First-principles data

Crystal	Space group	Case	Method	Remark	Number density of defects degrading the 300 K lattice thermal conductivity by 10% [cm⁻³]	Number density of defects degrading the 300 K lattice thermal conductivity by 50% [cm⁻³]
4H-silicon carbide	P6$_3$mc, hexagonal	substitutional Zr on the Si site, 4H polytype, Si(k) site, charge state 0, orientation-averaged	HSE06 (partly with r2SCAN force constants) + T-matrix and Boltzmann transport	the same calculation in r2SCAN missed its lab check; from a small supercell, whose images affect the defect strongly	1.1e+18	4e+19
diamond (carbon)	-	substitutional Ca dopant, q = -2, without phonon-carrier scattering	PBEsol (partly with r2SCAN force constants) + T-matrix and Boltzmann transport	the same calculation in r2SCAN missed its lab check on dopants that give free carriers; from a small supercell, whose images affect the defect strongly	1.7e+18	1.9e+19
zinc-blende GeSi	F-43m	O on Ge's site, ordered model, neutral, O relaxed off the site, like an interstitial beside a vacancy	HSE06 (partly with r2SCAN force constants) + T-matrix and Boltzmann transport	the same calculation in r2SCAN missed its lab check; from a small supercell, whose images affect the defect strongly; the real, disordered material conducts heat much less well	1.3e+18	2.1e+19